formula; functional; remark; result
MnIr(101)/MgCN2(01-12) interface; r2SCAN+rVV10; this method failed a lab check: work of separation; work per unit area to separate the interface into two free surfaces 0.815 J/m2
Cr(110)/CaWO4(112) stack; r2SCAN+rVV10 with HSE06 band edges; -; n-type SBH 0.777 eV
ZrSe3/PdS2 vdW heterojunction; r2SCAN+rVV10; -; "E_b 16.0 meV Å⁻²; vdW gap width 3.32 Å; potential step due to the interface dipole -0.0589 eV"
monolayer phosphorene on Pt3Sn(111); r2SCAN+rVV10; the sheet didn't stay whole; "work of separation without relaxation 2.30 J/m2; height of the monolayer above the substrate surface 2.35 Å; contact work function 5.22 eV; vacuum level with the sheet relative to that without it -0.603 eV"